LAK on r²SCAN geometries gives an In atom (bonded to 6 O; 3.64 Å from the defect) at an O vacancy holding two H (charge +2; as one H on metal and a hydroxyl; the missing O was bonded to 3 In and 1 Ga; nearest metals In at 2.0 Å, In at 2.2 Å, Ga at 2.4 Å, In at 2.8 Å and In at 3.8 Å) in amorphous In-Ga-O with In:Ga = 1:1 (remark: such values missed their lab check, which had only other elements; a learned potential made the glass) a ¹¹⁵In C_Q of -296 MHz.
HSE06 predicts that Al on Ga's site next to P on N's site in wurtzite GaN (space group P63mc) (net spin 1 μB at charge +1 and 0 μB at charge 0) (remark: the pair isn't bound at some charges; such energies were too low in their lab check) has a vertical luminescence energy for conduction-band electron capture, initial defect charge +1 of 2.56 eV and a Franck-Condon photoionization energy for hole release from charge +1 of 0.65 eV.
HSE06 gives K substituting for Ca (K_Ca) in fluorite CaF2 (Δμi = 0 for all elements, relative to the elemental phases) (remark: not checked against measurements) a defect formation energy E^f for a mid-gap Fermi level of 4.39 eV, an equilibrium charge state for a mid-gap Fermi level of -1 e, a formation energy (charge +1, Fermi level at VBM) of 7.34 eV, a formation energy (charge 0, Fermi level at VBM) of 8.05 eV and a formation energy (charge -1, Fermi level at VBM) of 9.12 eV.
r²SCAN predicts that Br at a vacancy trap on the Al sublattice of Al3Ni2 (space group P-3m1, No. 164) (most favorable of the nonequivalent Al sites, Br surrounded by 5 Ni and 3 Al, counting the cost of creating the vacancy, Br supplied by HBr with H2 evolution, Al chemical potential from its elemental phase) (remark: not checked against measurements) has a solution energy E_sol excluding zero-point energy of 3.78 eV and an E_sol (with ZPE) of 3.77 eV.
HSE06 (partly with r²SCAN force constants) + T-matrix gives Al substituting for Si (Al_Si) in beta-Si3N4 (neutral charge state with 1 unpaired electron) (remark: not checked against measurements; leaves out scattering by the defect's spin or reorientation; this method makes the pure crystal's conductivity far too high) a minimum resonant phonon-scattering frequency, sharp or broad, from the phase shifts δ(ω) of 7.1 THz.
PBE0-D3(BJ)//ωB97X-D3(BJ) predicts that the gas-phase dissociative ionization e⁻ + SeMe(NHtBu) → Se(NHtBu) + CH3⁺ + 2 e⁻ (remark: not checked against measurements) has a thermochemical threshold at 0 K of 12.21 eV.
harmonic transition-state theory on optB88-vdW//rev-vdW-DF2 gives the cleavage of SiH3CH3* into SiH2CH3* and H* on the (100) face of Co/Si-terminated CoSi predosed with 3.2 Me-amd per square nanometre (1.56 nm² cell, Me-amd: N,N'-dimethylacetamidinate) (remark: the same calculation in rev-vdW-DF2 missed its lab check on clean surfaces' barriers; the layer rearranges into a lower form than its reference; the layer has a lower arrangement that the search missed) a 300 °C reverse rate constant per site at unit coverages, log10(k/s⁻¹) of 4.9.
HSE06 on r²SCAN geometries predicts that an extra W atom in phosphosilicate glass with one P to eight Si (mean over cells' lowest sites) (remark: not checked against measurements; the glass is a bond-switching model; this method may prefer other sites) has a (3+/2+) triple donor level above the valence band of 1.61 eV and a (2+/+) double donor level above the valence band of 2.20 eV.
r²SCAN on HSE06 geometries gives Nb substituting for Hf adjacent to an O interstitial (Nb_Hf–O_i) in m-HfO2 (charge -2, spin 1/2, about C1 symmetry, nucleus: Hf with 7 O at 2.03 to 2.33 Å, 3.41 Å from the atom with the most spin) (remark: hardly checked against measurements for such a metal; the isotropic part lacks core polarization) a ¹⁷⁷Hf Fermi contact hyperfine interaction of 9.30 MHz and a ¹⁷⁷Hf anisotropic hyperfine parameter b (A∥ = a + 2b) of 0.35 MHz.
r²SCAN predicts that Ag substituting for Mg (Ag_Mg) in ordered Mg0.25Zn0.75Se (space group P-43m, No. 215) (ordered phase of the alloy) (remark: this charge state isn't settled) has a net atomic charge of Ag from Bader analysis, defect charge state +1 of 0.40 e.
PBEsol ΔSCF on r²SCAN+rVV10 geometries gives an Al atom (in AlCl2; bonded to 2 Cl, and to 2 O of the surface) of reacted AlCl3 (split into AlCl2 (on O) and CH3Cl (with CH3 from the slab, with no bond to the surface)) on OCH3-functionalized α-cristobalite SiO2(101) (4.9 groups/nm²) (adsorption density 0.61 nm⁻²) (remark: its lab check passed, but had no case like this; its calibration, in a metal, may not carry over; other products may be lower) an Al 2p3/2 binding energy (referenced to the vacuum level of the adsorbate-free surface, calibrated to one measured line) of 79.57 eV.
r²SCAN with HSE06 band edges predicts that interstitial Pd in rhombohedral BaTiO3 (space group R3m) (remark: a lower state may be missing; less sure for a partly filled d or f shell; a charge may not be stable; the host's gap is unsure) has a (4+/3+) transition level above the valence band of 0.51 eV, a (4+/3+) transition level below the conduction band of 3.45 eV, a (3+/2+) triple donor level above the valence band of 0.59 eV, a (3+/2+) triple donor level below the conduction band of 3.37 eV, a (2+/+) double donor level above the valence band of 3.02 eV and a (2+/+) double donor level below the conduction band of 0.94 eV.
r²SCAN+rVV10 predicts that S_O near the amorphous SiO2/MoS2 monolayer heterointerface (layer: amorphous SiO2, distance from interface 2: 7.0 Å, bonded atoms: 2 Si) (remark: one site in one model; shallow levels aren't counted) has a charge state of lowest formation energy for EF from Ev to Ec of monolayer MoS2 of 0.00 e.
optB88-vdW//rev-vdW-DF2 predicts that the reaction Mo((CH3)3CN)2Cl2* → Mo(CH3C(CH2)(CH3)N)((CH3)3CN)Cl2* + H* on Mo(110) precovered with 5.7 CH3 per nm² (lateral cell area: 1.75 nm²) (remark: the same calculation in rev-vdW-DF2 missed its lab check on clean surfaces' barriers; a ligand has nearly left the adsorbed molecule) has an activation energy from the adsorbed reactant of 0.99 eV.
r²SCAN+rVV10 with PBEsol's Born charges and ε∞ gives perovskite SrHfO3 with 1 La and 1 K for Sr per 8 formula units (stress-free Pm cell, most stable ordering found, pseudocubic frame with a ≤ b ≤ c, single-domain state at 0 K, strain held fixed) (remark: this method missed its lab check) a mean static relative permittivity of 27.3, a static relative permittivity along the a axis of 27.2, a static dielectric tensor component εbb of 28.8 and a static permittivity parallel to the c axis of 25.9.
PBEsol gives vacancy-assisted diffusion of substitutional Al on Zn sites in sphalerite (ZnS) (path: the lowest for long-range travel, charge -1) (remark: not checked against measurements) a barrier height for migration of 1.32 eV, a migration volume (positive if pressure raises the barrier) of -3.7 Å³, a lowest slope of migration energy vs. tensile biaxial strain in the (001) plane among hop orientations of -23 meV/%, a strain derivative of the migration barrier for biaxial strain in the (001) plane (tensile positive), maximum over orientations of 89 meV/%, a minimum strain derivative of the migration barrier over orientations, uniaxial stress along [110] (tensile strain positive) of -12 meV/% and a max. dE_m/dε over orientations (uniaxial stress ∥ [110], tensile ε > 0) of 56 meV/%.